First-principles data

Compound	Symmetry	Case	Method	Remark	Equilibrium activation energy of diffusion by Ni vacancies, from its most stable site (Ni-rich) [eV]	Equilibrium activation energy of diffusion by Al vacancies, from its most stable site (Ni-rich) [eV]	Equilibrium activation energy of diffusion by Ni vacancies, from its most stable site (Al-rich) [eV]	Equilibrium activation energy of diffusion by Al vacancies, from its most stable site (Al-rich) [eV]
nickel monoaluminide	Pm$\bar{3}$m	Cd impurity, element-rich limits at μ$_{i}$ = μ$_{i}$(pure element) or where a vacancy formation energy reaches zero, other compounds neglected	PBEsol on r²SCAN geometries	the same calculation in r2SCAN missed its lab check; this route is in doubt	5.92	2.77	2.56	3.88